With HSE06+D3(BJ)//r2SCAN+rVV10, we obtain for a lone Nb adatom on an octahedrally coordinated (1T) HfS₂ monolayer (not reacted with the substrate) (remark: the same calculation in r2SCAN+rVV10 missed its lab check) an Eb = E_slab + E_atom − E_slab+atom of 4.68 eV.

With PBEsol, we obtain for a lone Sb adatom on pristine Si(100) (asymmetric dimers, p(2×2) periodicity) (not reacted with the substrate) (remark: the same calculation in r2SCAN+rVV10 missed its lab check; the intact adatom is only metastable) an Eb = E_slab + E_atom − E_slab+atom of 3.28 eV.

With PBEsol, we obtain for a Pd monomer on bare InP(110) (reactive adsorption included) (remark: the same calculation in r2SCAN+rVV10 missed its lab check; an atom lies within the surface; it reacts with the surface, and a lower structure may well be missing) an Eb = E_slab + E_atom − E_slab+atom of 4.13 eV.

Calculations on a single W atom adsorbed on the bare (-111) surface of monoclinic ZrO₂ (not reacted with the substrate) with rev-vdW-DF2 (remark: the same calculation in r2SCAN+rVV10 missed its lab check; rests on an intact structure that is metastable against reacting with the surface) yield an Eb = E_slab + E_atom − E_slab+atom of 3.09 eV.